DFT results

formula; symmetry; system; method; remark; result; observed
(NH4)4KMgZn6In2F21; No. 1; (001)-oriented surface; r²SCAN; -; E_surf 0.4 J m⁻²; -
AgVO4; C2/c; element: O; r²SCAN+U; -; formation energy of a surface O vacancy -0.65 eV; -
Si3N4; No. 175; -; r²SCAN; -; "D_calc 2.72 g/cm^3; E_hull (compound itself excluded from the hull) 113 meV atom⁻¹; cohesive energy 5.91 eV/atom"; "Si3N4 (hexagonal): cohesive energy = 5.93 eV per atom (atomization energy from thermochemical data at 298 K); Si3N4 (phase not stated): density = 3.184 g/cm³"
LaAgOSe; P4/nmm; -; evGW0 from r²SCAN; -; minimum direct band gap (evGW0) 2.50 eV; -
Zn2Al4Cr6Te15; No. 157; -; r²SCAN+rVV10; the magnetic order is undecided; magnetization M 0.8 Bohr magnetons per atom; -
NbNi4IrCuTe2; No. 12; (100)-oriented surface, ISPIN = 1; r²SCAN; -; E_vac − EF 4.3 eV; -
Co6O7; No. 166; -; r²SCAN+U+rVV10; -; exfoliation energy per unit area 28.6 meV/Å²; -
MgBe4Ga2Si2N8; No. 13; -; r²SCAN; -; incompressibility 156 GPa; -
CaMgAl2Si2N6; No. 4; (10-1)-oriented surface; r²SCAN; -; E_surf 1.7 J m⁻²; -
Bi12In19GaO48; No. 5; ISPIN = 1; r²SCANh; -; calculated energy band gap 3.7 eV; -
MgCN2; No. 166; -; r²SCAN0; -; enthalpy of formation -0.8 eV/atom; formation enthalpy = -61 kcal/mol (298 K)
NaSr4GeSe4; No. 81; -; r²SCANh; -; magnetization M 0.0 Bohr magnetons per atom; -
Cs3ThRu4Si2P2; P4/nmm; (001) surface, another cut; r²SCAN+rVV10; -; E_surf 0.1 J m⁻²; -
Mg3WO6; No. 206; ion: Cu, by: interstitial, directions: 1; a search for hops corrected in HSE06 (with a learned potential, which alone relaxed some or all structures); -; HSE06-calculated migration energy Em of Cu_i along the easiest route 0.63 eV; -
GeIrO2; No. 147; (0001)-oriented surface, slab: large; r²SCAN; -; hydrogen adsorption energy calculated with the r²SCAN functional -0.51 eV; -
ordered InAs0.5P0.5; No. 122; -; r²SCAN; -; magnetization M 0.0 Bohr magnetons per atom; -
In31MoSe40S8; No. 1; -; r²SCAN+rVV10; -; "D_calc 5.86 g/cm^3; E_hull (compound itself excluded from the hull) 79 meV atom⁻¹; cohesive energy 3.38 eV/atom; density of states at the Fermi energy 0.00 per eV per atom"; -
GaZrF7; No. 4; -; r²SCAN; -; magnetization M 0.0 Bohr magnetons per atom; -
Mg4Rh7Ge6; No. 229; -; r²SCAN; -; cell volume per atom 15 Å3/atom; -
Ba2NbN3; No. 15; -; the study of doping limits (r²SCAN, against HSE06's band edges); -; "p-type pinning level E_pin − E_VBM 0.79 eV; upper limit of the Fermi level under n-type doping, measured down from the CBM -0.46 eV; larger of the doping-limit offsets EC − E_lim(n) and E_lim(p) − EV 0.79 eV"; -
LuY4Co4Al3; No. 6; -; r²SCAN; -; magnetization M 0.0 Bohr magnetons per atom; -
TiGe2O6; No. 15; (110)-oriented surface; GGA-PBEsol; -; E_surf 0.6 J m⁻²; -
LiHfPtGa; No. 216; -; r²SCAN+rVV10; -; magnetization M 0.0 Bohr magnetons per atom; -
MnNi8Zn3N3; No. 47; neutral nitrogen-site vacancy (V(N)); r²SCAN; -; vacancy-induced change in total magnetic moment 0.14 Bohr magnetons; -
GaTaO4; No. 12; (001)-oriented surface, against: SiC; r²SCAN; -; "VBM depth below vacuum (semi-local functional) 7.51 eV; E_vac − E_CBM (semilocal DFT) 2.78 eV"; -
Ti7Al13; No. 47; -; r²SCAN; -; magnetization M 0.0 Bohr magnetons per atom; -
LaAl2N3; No. 36; -; r²SCAN; -; "D_calc 4.93 g/cm^3; E_hull (compound itself excluded from the hull) 44 meV atom⁻¹; cohesive energy 5.81 eV/atom"; -
ZnAs2O4; No. 135; -; r²SCAN+rVV10; -; magnetization M 0.0 Bohr magnetons per atom; -
Ca2Zr10Bi2N5; No. 119; -; r²SCAN; -; enthalpy of formation -1.3 eV/atom; -
Bi11CuTa3ReO28; P1; -; HSE06; -; enthalpy of formation -1.6 eV/atom; -
Be2CO4; R-3; -; an optimally tuned hybrid; -; calculated energy band gap 11.2 eV; -
ZrTe; I41md; -; r²SCAN+rVV10; -; magnetization M 0.0 Bohr magnetons per atom; -